cubic RuTi (Pm-3m, cubic), indium diffusing by the vacancy mechanism, occupying the Ru lattice site, associated with a missing Ru atom / RPBE on r²SCAN geometries (remark: the same calculation in r2SCAN missed its lab check; a structure wasn't relaxed in its final electronic state; an upper bound) / activation energy of diffusion at a fixed vacancy concentration 3.77 eV
hexagonal tantalum(III) nitride (P-62m, hexagonal), nickel diffusing by the vacancy mechanism, occupying the Ta lattice site, associated with a missing Ta atom / optB86b-vdW on r²SCAN geometries (remark: the same calculation in r2SCAN missed its lab check; may not be converged with the cell's size) / activation energy of diffusion at a fixed vacancy concentration 3.36 eV
PtAl2 (Fm-3m), Ta migration by the vacancy mechanism, on Al's site, paired with a vacancy of Al / RPBE on r²SCAN geometries (remark: the same calculation in r2SCAN missed its lab check) / activation energy of diffusion at a fixed vacancy concentration 1.21 eV
TiC (Fm-3m), Y migration by the vacancy mechanism, on Ti's site, paired with a vacancy of Ti / r2SCAN meta-GGA (remark: this method missed its lab check; an upper bound; a lower path may be missing) / activation energy of diffusion at a fixed vacancy concentration 4.43 eV
cubic ruthenium monoaluminide (Pm-3m, cubic), yttrium diffusing by the vacancy mechanism, occupying the Al lattice site, associated with a missing Al atom / optB86b-vdW on r²SCAN geometries (remark: the same calculation in r2SCAN missed its lab check; a structure wasn't relaxed in its final electronic state; an upper bound; the vacancy wasn't relaxed in its final electronic state) / activation energy of diffusion at a fixed vacancy concentration 2.78 eV
RhSi (Pnma), Y migration by the vacancy mechanism, on Rh's site, paired with a vacancy of Rh, axes b < a < c / RPBE on r²SCAN geometries (remark: the same calculation in r2SCAN missed its lab check; may not be converged with the cell's size; an upper bound) / activation energy of diffusion at a fixed vacancy concentration 0.82 eV
cubic ScAl (Pm-3m, cubic), manganese diffusing by the vacancy mechanism, occupying the Al lattice site, associated with a missing Al atom / optB86b-vdW on r²SCAN geometries (remark: the same calculation in r2SCAN missed its lab check; the whole cell distorts, so it may depend on the cell's size; an upper bound) / activation energy of diffusion at a fixed vacancy concentration 2.66 eV
ZrC (Fm-3m), Pt migration by the vacancy mechanism, on Zr's site, paired with a vacancy of Zr / r2SCAN meta-GGA (remark: this method missed its lab check; a lower path may be missing) / activation energy of diffusion at a fixed vacancy concentration 3.14 eV
hexagonal dipalladium silicide (P-62m, hexagonal), gold diffusing by the vacancy mechanism, occupying the Pd lattice site, associated with a missing Pd atom / RPBE on r²SCAN geometries (remark: the same calculation in r2SCAN missed its lab check) / activation energy of diffusion at a fixed vacancy concentration 0.91 eV
tetragonal Ru2Al3 (I4/mmm, tetragonal), gold diffusing by the vacancy mechanism, starting from Au_Al + V_Al, lowest-energy pair with Au moved to the Ru site / r2SCAN meta-GGA (remark: this method missed its lab check; an upper bound) / activation energy of diffusion at a fixed vacancy concentration 0.82 eV
Ni2Al3 (P-3m1), Co migration by the vacancy mechanism, on Al's site, paired with a vacancy of Al / PBEsol on r²SCAN geometries (remark: the same calculation in r2SCAN missed its lab check; an upper bound) / activation energy of diffusion at a fixed vacancy concentration 0.68 eV
tetragonal moly disilicide (I4/mmm, tetragonal), cobalt diffusing by the vacancy mechanism, occupying the Si lattice site, associated with a missing Si atom / RPBE on r²SCAN geometries (remark: the same calculation in r2SCAN missed its lab check; may not be converged with the cell's size; an upper bound) / activation energy of diffusion at a fixed vacancy concentration 0.54 eV
cubic OsAl (Pm-3m, cubic), palladium diffusing by the vacancy mechanism, occupying the Al lattice site, associated with a missing Al atom / optB86b-vdW on r²SCAN geometries (remark: the same calculation in r2SCAN missed its lab check; a lower, disordered structure isn't counted; an upper bound) / activation energy of diffusion at a fixed vacancy concentration 3.40 eV
cubic zirconium(III) nitride (Fm-3m, cubic), scandium diffusing by the vacancy mechanism, occupying the Zr lattice site, associated with a missing Zr atom / RPBE on r²SCAN geometries (remark: the same calculation in r2SCAN missed its lab check) / activation energy of diffusion at a fixed vacancy concentration 4.13 eV
hexagonal zirconium boride (P6/mmm, hexagonal), osmium diffusing by the vacancy mechanism, occupying the Zr lattice site, associated with a missing Zr atom / PBEsol on r²SCAN geometries (remark: the same calculation in r2SCAN missed its lab check; may not be converged with the cell's size) / activation energy of diffusion at a fixed vacancy concentration 4.58 eV
hexagonal niobium(III) nitride (P-6m2, hexagonal), antimony diffusing by the vacancy mechanism, occupying the Nb lattice site, associated with a missing Nb atom / PBEsol on r²SCAN geometries (remark: the same calculation in r2SCAN missed its lab check) / activation energy of diffusion at a fixed vacancy concentration 2.78 eV